First-principles data

B$_3$C$_5$Cs (Amm2), neutral V$_{B}$ (next to 2 B and 1 C), 36-atom supercell, referenced to the pure elements / DFT-LDA (remark: doubtful: it includes the strain energy of another functional's geometry) / formation enthalpy: 2.54 eV
AlCV$_2$ MAX phase, Cl$_{C}$, dopant: Cl, 25% / WC / density of states within about 0.4 eV of the Fermi energy: 0.678 states/eV per atom
ordered TaSi$_{0.5}$Ge$_{0.5}$ (Pmm2), neutral V$_{Ge}$, 32-atom supercell, referenced to the pure elements / PET-OMat-S (machine-learned potential) / formation enthalpy: 2.12 eV
(11-20)-oriented ordered PbS$_{0.6}$Se$_{0.4}$ surface (R-3m), 8.5 Å slab / r2SCAN meta-GGA / surface energy per unit area: 0.29 J/m2
GeBiSbTe4 (R3m), sheet, 1 layer / DFT-LDA / computed E$_g$: 0.85 eV [experiment: bulk GeBiSbTe4 (trigonal, R-3m): band gap 0.2 eV]
ordered Hf$_{0.5}$Zr$_{0.5}$O$_2$ (I4$_1$/a) / revPBE / computed largest E$_g$ near the Fermi energy: 4.199 eV / computed E$_{gap}$ (HOMO-LUMO): 4.199 eV
BAs (Fmm2), sheet, 1 layer / HSE06 hybrid DFT / E$_{vac}$ − E$_{CBM}$: 4.03 eV
(001)-oriented rock-salt PbTe surface, 12.9 Å slab / DFT (PBE) / ionization potential (IP): 4.51 eV [experiment: PbTe (Fm-3m): ionisation energy 5 eV (sum of gap and electron affinity)]